MgInAlS4 in I-4, No. 82 was studied in r²SCAN+rVV10, where its magnetization M equals 0.00 μB/atom.
CuCd2GaTe4 in I-42m, No. 121 was studied in strained cells' levels (r²SCAN, without spin-orbit coupling), where its valence-band deformation potential equals 2.0 eV.
BaSnS2 in P21/c, No. 14 was studied in phonons at Γ and the response to a field (r²SCAN+rVV10), where its static dielectric constant used in AMSET equals 15.2 and its ħω_po equals 21 meV.
BaPtSi(110) surface in P213, No. 198 was studied in DFT-r2SCAN, where its electron work function equals 2.09 eV.
Within DFT-r2SCAN, the (118) surface of Sc2GaSn3 in I41/amd is found to have a γ_surf of 0.91 J m-2.
Within DFT-r2SCAN, breithauptite (NiSb) is found to have a calculated VBM–CBM gap of 0.00 eV.
Within DFT-r2SCAN, LiIrAl2 in Fm-3m, No. 225 is found to have a mass density of 7.79 g/cm^3, a formation energy with respect to competing phases of -29 meV/atom, a cohesive energy (E_coh) of 4.75 eV per atom and a Fermi-level density of states of 0.37 per eV per atom.
Within r²SCAN with the coupling to phonons, ZnSc6S4 in C2/m, No. 12 (spin-orbit: if heavy) is found to have a r2SCAN electronic specific heat coefficient γ, including any spin-orbit correction of 15.03 mJ/(mol K²).